r2SCAN meta-GGA gives Ca4Pd3PtIn2 (P1) a mean nearest-neighbour (NN) distance of palladium for a coordination number of 10 of 3.004 angstrom.
r2SCAN meta-GGA predicts that Ca4PdPt3In2 (P1) has a mean nearest-neighbour (NN) distance of palladium for a coordination number of 10 of 3.000 angstrom.
r2SCAN meta-GGA predicts that Ca4Ag3PdZn2 (C2) has a mean nearest-neighbour (NN) distance of palladium for a coordination number of 10 of 2.967 angstrom and a mean nearest-neighbour (NN) distance of silver for a coordination number of 10 of 3.012 angstrom.